According to HSE06@PBE, KLiHI (space group P4mm) has a calculated direct gap E_g,dir of 4.786 eV.
According to HSE06@PBE, cesium hexafluorosilicate (Cs2SiF6) (space group Fm-3m) has a calculated direct gap E_g,dir of 9.494 eV.